Calculated properties

compound & case & method & remark & result \\
\hline
bare W(110) & tetrakis(dimethylamido)hafnium adsorbed on a full inhibitor layer of C6H6 (bound by C6H6 → C6H5* + ½ H2; 2.7 per nm²), 1.48 nm² cell & transition-state theory on r2SCAN+rVV10 & not checked against measurements; with estimated vibrations & Arrhenius activation energy of molecular desorption (250 °C) 0.85 eV; log10 of the prefactor of molecular desorption in s⁻¹ (250 °C) 19.1; log10 of the rate constant of molecular desorption in s⁻¹ (150 °C) 9.0; log10 of the rate constant of molecular desorption in s⁻¹ (250 °C) 10.9; log10 of the rate constant of molecular desorption in s⁻¹ (350 °C) 12.2 \\
gas-phase dissociative ionization e⁻ + Hf(NMe2)2(OEt) → Hf(NMe2)(OEt)⁺ + NMe2 + 2 e⁻ & - & r2SCAN-D4//ωB97X-D3(BJ) & not checked against measurements & thermochemical threshold energy at 0 K 9.42 eV \\